DFT results

- MnAu₂Ag(100) surface (I4̄m2), film thickness 4.0 Å: HSEsol electron work function 4.55 eV